DFT results

crystal & space group & theory & remark & enthalpy of formation [eV atom⁻¹] \\
\hline
orthorhombic Zr$_3$Ta$_2$Al & #65 & AM05 & doubtful: it includes the strain energy of another functional's geometry & -0.02 \\
monoclinic Cu$_2$CdSiS$_2$Se$_2$ & #5 & MS2 & doubtful: it includes the strain energy of another functional's geometry & -0.40 \\